Computed values

Compound  Space group  Functional  Result
lanthanum europium bromide (LaEuBr4)  C2/c  r²SCAN+rVV10  modulus of the europium nuclear quadrupole coupling e²Qq/h 89.4 MHz; position of the highest-frequency peak in the europium NQR spectrum 24.2 MHz
MnPt5As  P4/mmm  r²SCAN  modulus of the arsenic nuclear quadrupole coupling e²Qq/h 22.1 MHz; position of the highest-frequency peak in the arsenic NQR spectrum 11.0 MHz
rubidium magnesium manganese fluoride (Rb3MgMn2F9)  P-3m1  r²SCAN+U  modulus of the manganese nuclear quadrupole coupling e²Qq/h 1.01 MHz; position of the highest-frequency peak in the manganese NQR spectrum 0.302 MHz
KCuPuBr5  C2/c  r²SCAN+U  modulus of the copper nuclear quadrupole coupling e²Qq/h 2.97 MHz; position of the highest-frequency peak in the copper NQR spectrum 1.61 MHz